First-principles data

RPBE predicts that interstitial Hf in Al3Hf (I4/mmm) (D022 structure) (remark: not checked against measurements; its lowest form is Hf on Al's site plus Al interstitial) has a defect formation energy (effective), E$_f$^eff, for the on-stoichiometry crystal at 300 °C of 1.87 eV and an E$_b$ (isolated defects minus complex) for Hf on Al's site and Al interstitial of 0.08 eV.
PBEsol predicts that the Ta adatom on Si-terminated C40 TaSi2(10-12) (ideal cut, lowest-energy termination) (remark: not checked against measurements; its lowest form is Ta on Si's site plus Si adatom; uses lower magnetic states in which it wasn't relaxed; this ideal face wouldn't be stable in equilibrium) has an effective energy of formation at 300 °C with respect to the bulk stoichiometric crystal of 1.61 eV.